LDA run on Al2SbCl in P-6m2 finished: enthalpy of formation = -0.13 eV per atom
r²SCAN+rVV10 run on InAlBN3 in P3m1, #156 finished: enthalpy of formation = -0.54 eV per atom
GGA-PBEsol run on SnGe2Se3 in P-3m1 finished: enthalpy of formation = -0.30 eV per atom
GGA-PBE run on Sc4Fe7Ge6 in Im-3m finished: enthalpy of formation = -0.45 eV per atom
LDA run on PtCoGeSi in Pmn21 finished: enthalpy of formation = -0.49 eV per atom
PET-MAD-S 1.6 (machine-learned potential) run on SnSi3C2Ge2 in Cm, #8 (remark: doubtful: it relaxed to a cell whose proportions differ from the given one's by over 8%) finished: enthalpy of formation = 0.34 eV per atom
WC run on SrNi2As2 in P4/nmm (remark: doubtful: it includes the strain energy of another functional's geometry) finished: enthalpy of formation = -0.68 eV per atom
PBE+D3(BJ) run on Ta2W2Se5Te3 in P3m1, #156 finished: enthalpy of formation = -0.46 eV per atom
GGA-PBE run on PdAuSn6Bi2 in C2, #5 (remark: doubtful: it includes the strain energy of another functional's geometry) finished: enthalpy of formation = -0.06 eV per atom
GGA-PBE run on NaBeAs in P63/mmc, #194, started as P63mc finished: enthalpy of formation = -0.39 eV per atom
LDA run on Ba2TiMoO6 in Fm-3m (remark: doubtful: it includes the strain energy of another functional's geometry) finished: enthalpy of formation = -3.15 eV per atom
PET-OMat-S (machine-learned potential) run on HfW3Si3Ge in Pm, #6 finished: enthalpy of formation = -0.09 eV per atom
LDA run on SrAl2TiO6 in P4/mmm, #123 (remark: doubtful: it includes the strain energy of another functional's geometry) finished: enthalpy of formation = -3.07 eV per atom
r²SCAN run on Pt8Ge3Si in Pmm2 finished: enthalpy of formation = -0.27 eV per atom
PET-OMat-S+D3(BJ) (machine-learned potential) run on Ga4TeSe3 in P3m1 finished: enthalpy of formation = -0.48 eV per atom
GGA-PBEsol run on Pb2ZrNbO6 in P4mm, #99 finished: enthalpy of formation = -2.31 eV per atom
TPSS run on CoNi2Al6 in P-3m1, #164 (remark: doubtful: it includes the strain energy of another functional's geometry) finished: enthalpy of formation = -0.32 eV per atom
GGA-PBE run on YScTi2O6 in P-3m1 finished: enthalpy of formation = -3.16 eV per atom
GGA-PBEsol run on WMo in Cmmm, #65 finished: enthalpy of formation = 0.00 eV per atom
SCAN run on SiP2O7 in P63/m, #176, started as P63 (remark: doubtful: it includes the strain energy of another functional's geometry) finished: enthalpy of formation = -2.60 eV per atom
LAK run on Zn2PbBi in Pm, #6 (remark: doubtful: it includes the strain energy of another functional's geometry) finished: enthalpy of formation = 0.20 eV per atom
r²SCAN run on RuCu3 in Fm-3m, #225 finished: enthalpy of formation = 0.30 eV per atom
MS2 run on HfTaC2 in R-3m, #166 (remark: doubtful: it includes the strain energy of another functional's geometry) finished: enthalpy of formation = -0.82 eV per atom
GGA-PBEsol run on ZnSiN2 in R3m, #160 finished: enthalpy of formation = -0.58 eV per atom
GGA-PBE run on HfZr2TiSe8 in P-42m, #111 finished: enthalpy of formation = -1.00 eV per atom
r²SCAN run on PtAu in R-3m finished: enthalpy of formation = 0.03 eV per atom
SevenNet-l3i5+D3(BJ) (machine-learned potential) run on HfO2 in P3221 (remark: doubtful) finished: enthalpy of formation = -3.22 eV per atom [lab value: HfO2 (phase not stated): formation enthalpy = -271.5 kcal/mol (298 K)]
r²SCAN+rVV10 run on Zr6PtGa2 in P-62m (remark: doubtful: it includes the strain energy of another functional's geometry) finished: enthalpy of formation = -0.62 eV per atom
PBE+D4 run on Cd2ZnCl6 in P-3m1, #164 (remark: doubtful: it includes the strain energy of another functional's geometry) finished: enthalpy of formation = -1.18 eV per atom
GGA-PBE run on Zn6HgTe7 in R3m, #160 finished: enthalpy of formation = -0.41 eV per atom
LDA run on NbW3Se8 in Imm2, #44 (remark: doubtful: it includes the strain energy of another functional's geometry) finished: enthalpy of formation = -0.64 eV per atom
rev-vdW-DF2 run on PtZnO2 in P4/nmm, #129 finished: enthalpy of formation = -0.64 eV per atom